First-principles data

formula  symmetry  system  functional  average outward displacement of the defect's nearest neighbors [Å]  maximum host-atom displacement Δr_max [Å]
Ta2W2GeSi7  Cm, monoclinic  neutral Si vacancy (site 4 of 7), simulation box of 36 atoms  r2SCAN  -0.009  0.179
Ge2Si  P3m1, trigonal  neutral Si-on-Ge antisite (site 3 of 8), simulation box of 36 atoms  PBE  -0.044  0.048
SnP3  R-3m, rhombohedral  neutral Sn vacancy, simulation box of 32 atoms  PBEsol  0.017  0.070
WSiC2  R3m  neutral C vacancy (4-fold site), 28-atom cell  PBEsol  0.021  0.539